Simulation summary

the reaction (CH3)3CNH2* → CH3C(CH2)(CH3)NH2* + H* on Ir(111) precovered with 2.9 PF3 per nm², 1.03 nm² cell / rev-vdW-DF2 / C-H separation at the saddle point for the dissociating bond 1.51 Å / imaginary frequency of the transition state (magnitude, rigid slab) 819 cm⁻¹ / Bader charge on the adsorbate in the transition state (net) 0.28 e / ZPE difference between transition state and initial state -0.13 eV